Computed values

At the DFT-PBEsol level, the Σ77 (8-23)[11-2] symmetric tilt grain boundary in diamond-cubic Si (remark: from thin grains and few k-points, so it can be tenths of an eV off) shows a highest occupied level relative to the bulk valence band maximum of -0.14 eV and a lowest empty level relative to the bulk conduction band minimum of 0.29 eV. At the ωB97M-V//ωB97X-D3(BJ) level, the gas-phase dissociation nPrOH⁺ → C2H5 + CH2OH⁺ (parent molecule: 1-propanol) (remark: not checked against measurements) shows a dissociation energy at 0 K of 1.34 eV. At the transition-state theory on optB88-vdW//r2SCAN+rVV10 level, the reaction Ru(tmm)(CO)3 → Ru(tmm)(CO)2* + CO* (Ru(tmm)(CO)3 = tricarbonyl(trimethylenemethane)ruthenium) at a full inhibitor layer of methanethiol (bound by MeSH → CH3S* + ½ H2; 6.2 per nm²), less one molecule per cell, on TiN (100), bare (surface cell area 1.78 nm², p = 10 Pa) (remark: not checked against measurements; an unconfirmed saddle; other bonds change too; with estimated vibrations) shows a log10 of the rate constant of the reaction from the adsorbed state in s⁻¹ (250 °C) of -10.8. According to ωB97M-V//ωB97X-D3(BJ), the homogeneous gas reaction InCl3 + SiF2 → In(SiClF2)Cl2 (bond insertion) has a reaction enthalpy at 298 K of -145.2 kJ/mol, a Gibbs energy of reaction at 100 °C and 1 bar of -89.7 kJ/mol, a Gibbs energy of reaction at 200 °C and 1 bar of -74.1 kJ/mol, a Gibbs energy of reaction at 300 °C and 1 bar of -58.6 kJ/mol and a Gibbs energy of reaction at 400 °C and 1 bar of -43.1 kJ/mol. According to r2SCAN-D4//ωB97X-D3(BJ), the gas-phase dissociative electron attachment e⁻ + Ir(Me-amd)(cod) → Ir(cod)⁻ + Me-amd (Me-amd: N,N'-dimethylacetamidinato, cod: 1,5-cyclooctadiene) (remark: not checked against measurements) has a thermochemical threshold energy at 0 K of 4.12 eV. According to DFT-PBEsol, the open step along [11-2] on the (111) surface of scandium trialuminide (L12 structure, unreconstructed, one layer high, from the vicinal (243) surface with terraces 8.6 Å wide, second lowest-energy edge termination in PBEsol at midway chemical potentials, whose least coordinated atom is Al with 6 neighbours, with 0.33 fewer Sc atoms per period than the crystal and its terraces would have, for the Al atom with 8 neighbours within 3.46 Å) has an outward displacement from the bulk site (normal to the vicinal surface) of -0.05 Å and a mean change in its bond lengths from the bulk of -1.4 %. According to DD-PBE0, a hole-induced peroxide defect (self-trapped holes, net charge +2) in amorphous In-Ga-Zn oxide of atomic ratio In:Ga:Zn = 2:1:2 (on atoms within a few Å of an O site at the top of the valence band, originally bonded to Zn at 1.91 Å, Zn at 1.95 Å, In at 2.04 Å, Zn at 2.22 Å, Fermi level at the conduction band minimum, against the perfect film) (remark: a learned potential made the glass; not checked against measurements, and a related check on crystals missed; one site in one model) has a formation energy (charge +2) of 4.24 eV. At the PBE0-D3(BJ)//ωB97X-D3(BJ) level, the gas-phase dissociation AlMe(SH) → Al(SH) + CH3 (remark: not checked against measurements) shows a bond dissociation energy at 0 K of 1.82 eV. According to optB88-vdW//rev-vdW-DF2, the reaction Ru(EtCp)(dmpd)* + O* → Ru(dmpd)* + cyclo[C(CH2CH3)(O)CHCHCHCH]* on Ru(0001) (dmpd: 2,4-dimethylpentadienyl) (remark: this method puts whole depositions too far uphill; an adsorbed state has a lower form, perhaps behind a barrier) has a reaction energy (each species adsorbed separately) of -0.85 eV. At the r2SCAN+rVV10 level, a C atom (bonded to 3 H and C) of intact adsorbed EtSH on bare (110)-oriented molybdenum surface (adsorbed at a surface density of 0.89 × 10¹⁴ per cm²) (remark: at best metastable, as a reacted form is lower) shows a bond length C-H of 1.09 Å, a bond length C-C of 1.51 Å and a height above the adsorbate-free surface's top heavy atom of 4.0 Å. At the scalar-relativistic r2SCAN level, the Mn–Lu pair (neutral atoms, isolated) (head-on approach along the lowest potential curve found, at the stated c.m. energy) (remark: not checked against measurements) shows a distance of closest approach (at 1 eV) of 1.837 Å, a distance of closest approach (at 3 eV) of 1.678 Å, a distance of closest approach (at 10 eV) of 1.468 Å, a distance of closest approach (at 30 eV) of 1.262 Å, a distance of closest approach (at 100 eV) of 1.030 Å and a distance of closest approach (at 300 eV) of 0.829 Å. According to r2SCAN ΔSCF, a Ga atom (with a share of the trapped electrons; neighbours O at 1.84, 1.91 and 1.95 Å; nearest metal In at 2.92 Å; 2.02 Å from the defect) at an O vacancy (charge 0; the missing O was bonded to 1 In and 2 Ga; nearest metals Ga at 2.0 Å, In at 2.1 Å, Ga at 2.3 Å, In at 2.4 Å and In at 3.2 Å) in amorphous In-Ga oxide (In:Ga = 2:1) (remark: not checked against measurements; a learned potential made the glass) has a core-level Ga 2p binding-energy shift (relative to its element's mean in the defect-free film) of -0.28 eV. According to binary-encounter-Bethe (BEB) theory on Hartree-Fock orbitals with an ωB97M-V threshold, gaseous IrCp(CO)(PMe3) (name: carbonyl(cyclopentadienyl)(trimethylphosphine)iridium) (remark: not checked against measurements; Hartree-Fock's electronic state may differ from DFT's) has a peak total electron-impact ionization cross section of 31.6 Å² and an electron energy at the peak of the ionization cross section of 74 eV. According to scalar-relativistic LDA, an isolated pair of neutral Rb and In atoms (lowest electronic state found, relative to the separate atoms) (remark: not checked against measurements) has an interaction energy (0.3 Å apart) of 10716.3 eV, an interaction energy (0.35 Å apart) of 7310.3 eV, an interaction energy (0.4 Å apart) of 5141.3 eV, an interaction energy (0.45 Å apart) of 3623.1 eV, an interaction energy (0.5 Å apart) of 2633.8 eV and an interaction energy (0.6 Å apart) of 1505.9 eV. At the HSE06 (partly with r2SCAN force constants) + T-matrix and Boltzmann transport level, the Se_O defect in B4 zinc oxide (neutral defects, 1 × 10²⁰ cm⁻³, 300 K, RTA) (remark: the same calculation in r2SCAN missed its lab check) shows a phonon frequency (below which 50% of the heat is carried) of 1.8 THz and a phonon mean free path (below which 50% of the heat is carried) of 110 nm. According to ωB97M-V//r2SCAN+rVV10 with a CCSD(T) cluster correction, the reaction N-BCl2* + NH3 → N-BCl(NH2)* + HCl (co-reactant's ligand exchange; following N-H* + BCl3 → N-BCl2* + HCl; the grafted B is bonded to one NH of the surface) on β-Si3N4(0001) with 6.0 NH2 and 6.0 NH per nm² (1.50 nm² cell) (remark: r2SCAN+rVV10 missed its lab check on barriers) has an activation barrier (from the adsorbed state) of 0.45 eV, a transition-state energy (relative to the separated reactants) of -0.43 eV, a reverse barrier (from the adsorbed products) of 0.65 eV and an overall barrier (largest rise from any state to a later one, desorption included) of 0.99 eV. According to r2SCAN+rVV10//rev-vdW-DF2, the reaction 86 TiAl(s) + [Al(N(CH3)2)3]2(g) → 44 TiAl2(s) + 6 Ti2N(s) + 18 TiH2(s) + 12 TiC(s) (remark: this method missed its lab check, putting depositions too far uphill) has an electronic reaction energy of -57.40 eV, a reaction free energy with each gas at 1 bar (200 °C) of -55.75 eV, a reaction free energy with each gas at 1 bar (300 °C) of -54.76 eV and a reaction free energy with each gas at 1 bar (400 °C) of -53.85 eV. According to rev-vdW-DF2, Al(C2H5)Cl2 on Al/Co-terminated CoAl(110) (remark: some starts fell apart, so it may be short-lived) has a longest Al-Cl bond length within the adsorbate of 2.37 Å. According to LAK on r2SCAN geometries, an O atom (bonded to 3 In at 2.04 to 2.14 Å) in amorphous In-Ga-Zn oxide (In:Ga:Zn = 2:2:1) (defect-free, quenched sample 8) (remark: such values missed their lab check; a learned potential made the glass) has a quadrupole coupling C_Q of ¹⁷O of 4.57 MHz. At the rev-vdW-DF2 level, the PF/Rh(211) adsorption system (remark: this method missed its lab check) shows a formation energy (against HF(g), PH3(g) and H2(g)) of -3.35 eV. At the DFT-HSE06 level, Mn on Hf's site in HfZrO4 (Pc) (an ordered alloy, in its lowest form at each charge) (remark: the supercell may bias an open shell's anisotropy; not checked against measurements) shows a lowest principal value of the elastic dipole (positive if it expands the crystal) (charge 0) of -11.0 eV, a middle principal value of the elastic dipole (positive if it expands the crystal) (charge 0) of -5.2 eV and a highest principal value of the elastic dipole (positive if it expands the crystal) (charge 0) of 3.0 eV. At the harmonic transition-state theory on r2SCAN+rVV10//rev-vdW-DF2 level, the reaction EtCpH* → (EtCp)* + H* on Si-terminated IrSi(011) (axes b < a < c) (EtCpH: 1-ethylcyclopentadiene) (remark: the same calculation in rev-vdW-DF2 missed its lab check on barriers) shows a log10 of the forward rate constant in s⁻¹ (200 °C) of 7.0, a log10 of the forward rate constant in s⁻¹ (300 °C) of 8.1, a log10 of the forward rate constant in s⁻¹ (400 °C) of 8.9, a log10 of the backward rate constant in s⁻¹ (300 °C, per site at unit coverages) of 8.5 and a log10 of the reaction probability per collision from the gas (300 °C) of 0.0. At the DFT-HSE06 level, the F_O–F_O pair in alpha-quartz silica (P3221, No. 154) (charge -1, spin 1/2, about C1 symmetry, nucleus: O with 2 Si at 1.60 to 1.61 Å, 3.31 Å from the atom with the most spin) (remark: this charge is never the stable one) shows a net p spin on the atom (in its PAW sphere) of 0.008 electrons. According to r2SCAN-D4//ωB97X-D3(BJ), the gas-phase dissociation Nb(O)Me → NbMe + O (remark: not checked against measurements) has a bond dissociation energy at 0 K of 7.62 eV.